Simulation summary

When Br_i migration in Cu (space group Fm-3m) (Br displaces a lattice Cu atom and takes its site en route, highest-energy transition state for three-dimensional diffusion, Br with 12 Cu nearest neighbors, host Cu off-lattice) is calculated with r2SCAN, the nearest Br–Cu separation is 2.46 angstrom and the off-center displacement of Br from the vacancy at the nearest ideal Cu site is 0.21 angstrom.